Computed values

crystal; space group; case; theory; substitution energy [eV]
V2W2CN3; Fmm2; P substituting for N (next to 4 V and 2 W), 1 in 9; PBEsol; 2.38